First-principles data

BGaP2 (#160); HSE06@PBE; calculated bandgap 1.11 eV
rock-salt sodium bromide (#225), +1% uniaxial strain along [001]; GW (G0W0 from LDA); calculated bandgap 6.52 eV; vs measured: unstrained NaBr (Fm-3m): band gap 7.7 eV (single crystal)
zinc-blende indium(III) phosphide (#216), +1.5% biaxial strain in the (111) plane; HSE06@PBE; calculated bandgap 1.08 eV; vs measured: unstrained InP (sphalerite, F-43m): band gap 1.35 eV (at Γ)
ZnSiN2 (R-3m), +2% biaxial strain in the (11-20) plane, other dimensions held; mBJ; calculated bandgap 3.42 eV